Calculations on an Al atom (in C6H14AlO2; bonded to 2 O, and to 3 O of the surface) of the adsorbed product of the step O-H* + Al(OiPr)3 → O-Al(OiPr)2* + iPrOH on hydroxylated α-Al2O3(0001) (15.3 bridging OH/nm²) (adsorbed at an areal density of 0.73/nm²) with HSE06 ΔSCF on r2SCAN+rVV10 geometries (remark: not checked against measurements; the product may have lower forms) yield a core-level Al 2p3/2 binding-energy shift (relative to Al bonded to 3 O in gaseous Al(OiPr)3) of -2.06 eV.